formula & symmetry & method & V/N [Å^3/atom] \\
\hline
NbWMo$_2$ & P4/mmm & PBEsol & 16 \\